Simulation summary

formula	space group	functional	separation of the two highest valence bands in the VBM spin channel [eV]
HP-V₂O₉P₂	-	r2SCAN+U	0.00
InMnFrF₆	Imma, #74	r2SCAN+U	0.36